Formula, Space group, System, Method, Remark, Result
CH3O overlayer on Ir(211), -, slab area 1.09 × 10⁻¹⁴ cm² per cell, r2SCAN+rVV10//rev-vdW-DF2, -, "average formation energy ΔE_form per adsorbed species at 9.1 adsorbates/nm², with gaseous CH4, H2O and H2 as references 0.94 eV; average formation energy ΔE_form per adsorbed species at 11.0 adsorbates/nm², with gaseous CH4, H2O and H2 as references 1.30 eV"
dimerized 2×1 (100) surface of Si0.5Ge0.5 with one hydrogen atom chemisorbed on each dimer atom, -, "band of the Hf-Si stretch of Si bonded to three Ge and Hf (mixed with the motion of the slab's own bonds; Hf-Cl stretch of Cl bonded to Hf; one mode per cell) at the reacting site after the step Si-H* + HfCl4 → Si-HfCl3* + HCl, computational cell 1.2 nm² in area", r2SCAN+rVV10, "one random arrangement of the alloy; the product may have lower forms; less sure, as it couples to atoms that were held", harmonic vibrational frequency 389 cm-1; harmonic vibrational frequency upon H-to-D isotopic substitution 389 cm-1
anatase TiO2, I41/amd, F on O's site, DD-RSH-CAM + a hydrogenic model with r2SCAN's band mass, this method missed its lab check, donor level (0/+) above Ev 4.66 eV; donor ionization energy (0/+) 0.00 eV
bare TiN(100), -, "ordered monolayer of the phosphonic acid C8H19O3P (R-PO(OH)2 → RPO3H* + ½ H2, R = octyl), 3.74 molecules per nm², 1 per cell", optB88-vdW on rev-vdW-DF2 geometries, this kind of calculation missed its lab check; such changes were mostly too negative; noisy by about 0.05 eV, change in work function after coating (Δφ) 0.44 eV
one rhenium atom on a suspended hexagonal BN single layer containing a double vacancy, -, -, r2SCAN+rVV10, this method missed its lab check, relative energy of the deepest site (zero: Re atom in its bulk) -0.77 eV; relative energy of the pass-through transition state (zero: Re atom in its bulk) 0.13 eV; energy of the lowest-energy site referenced to the adatom on the pristine sheet -8.50 eV; ETS for penetration vs. adatom on the pristine sheet -7.61 eV
"initially bare Si(100), with buckled dimers (p(2×2)), after adsorbing 13.5 H per nm²", -, 1.18 nm² cell, r2SCAN+rVV10, "a rebuilt layer, which a real surface needn't reach; this method missed its lab check on level shifts", "HOMO level of the slab relative to vacuum -5.29 eV; lowest empty electronic level of the slab, measured from vacuum -3.69 eV"
"HfO2:Si (Pca2₁, Si on 6.25% of cation sites)", -, "biaxially strained (+1%) (111) film, one Hf30Si2O64 special quasi-random supercell, monodomain state, direction 1 the long axis and direction 3 the polar axis, with P measured from fluorite", r2SCAN+rVV10, not checked against measurements, stiffness tensor element c11 249 GPa; stiffness tensor element c22 375 GPa; stiffness tensor element c33 369 GPa; stiffness tensor element c23 126 GPa; stiffness tensor element c13 56 GPa; stiffness tensor element c12 100 GPa
bare Mo(110), -, "reaction H2 → H* + H*, 1.12 nm² cell", optB88-vdW//r2SCAN+rVV10, r2SCAN+rVV10 missed its lab check on barriers, Ea from the adsorbed state 0.08 eV; transition-state energy relative to the separated reactants -0.27 eV